DFT results

HSE12 run on VMoS4 (Cm, monoclinic), 2D sheet, 1L nanosheet finished: mean density of states in a window of roughly ±0.2 eV centred on E_F = 0.238 states/eV per atom
r2SCAN+SOC run on Pt2TiZrSi2 (Pmc21, orthorhombic), (010) facet, film thickness 14.9 Å finished: mean density of states in a window of roughly ±0.2 eV centred on E_F = 0.539 states/eV per atom
LDA+U+SOC run on ZnMgSr, film with its surfaces parallel to the (001) planes, ~8 Å thick, indexed on the ordered crystal's axes finished: mean density of states in a window of roughly ±0.2 eV centred on E_F = 0.753 states/eV per atom
HSEsol run on SnCoHf2 (P21/m, monoclinic), (100) facet, film thickness 16.3 Å finished: mean density of states in a window of roughly ±0.2 eV centred on E_F = 0.509 states/eV per atom
DFT-PBEsol run on AlY3Se2 (Immm, orthorhombic), (001) facet, film thickness 19.0 Å finished: mean density of states in a window of roughly ±0.2 eV centred on E_F = 0.298 states/eV per atom
DFT (r2SCAN) run on CoTa (Cmcm, orthorhombic), (110) facet, film thickness 12.7 Å finished: mean density of states in a window of roughly ±0.2 eV centred on E_F = 0.990 states/eV per atom
DFT-PBEsol run on AlSr (P63/mmc, hexagonal), (10-10) facet, film thickness 11.6 Å finished: mean density of states in a window of roughly ±0.2 eV centred on E_F = 0.927 states/eV per atom
hybrid DFT (HSE06) run on Sc2YTe4 (C2/m, monoclinic), (001) facet, film thickness 19.2 Å finished: mean density of states in a window of roughly ±0.2 eV centred on E_F = 0.401 states/eV per atom
DFT (r2SCAN) run on TiZrN2 (C2/m, monoclinic), (010) facet, film thickness 6.2 Å finished: mean density of states in a window of roughly ±0.2 eV centred on E_F = 0.490 states/eV per atom
hybrid DFT (HSE06) run on TaZn3 (P63/mmc), (0001) surface, 11.1 Å film finished: mean density of states in a window of roughly ±0.2 eV centred on E_F = 0.321 states/eV per atom
DFT (r2SCAN) run on Sr3Au2Sn2 (C2/m), (001) surface, 7.6 Å film finished: mean density of states in a window of roughly ±0.2 eV centred on E_F = 0.871 states/eV per atom
DFT-PBEsol run on AlCuNiIr (F-43m, cubic), (110) facet, film thickness 4.1 Å finished: mean density of states in a window of roughly ±0.2 eV centred on E_F = 1.012 states/eV per atom